According to r²SCAN+rVV10 with dielectric-dependent hybrid r²SCAN band edges, I-42d MgGeAs2(110) on I-42d ZnGeAs2(110) (remark: not checked against measurements) has a band offset VBM(MgGeAs2) − VBM(ZnGeAs2) of -0.43 eV and a band offset CBM(MgGeAs2) − CBM(ZnGeAs2) of 0.28 eV.